DFT results

Crystal	System	Method	Remark	Energy of the bulk counterpart under the same strain above the strain-free bulk P21/c phase [meV per cation]
unsupported 5-cation-layer ZrO2 (101) slab cleaved from the tetragonal P42/nmc phase	indexed on a 3.6 × 3.6 × 5.2 Å cell, at +1.5% biaxial strain, bare	LDA on r2SCAN+rVV10 geometries	not checked against measurements	81.6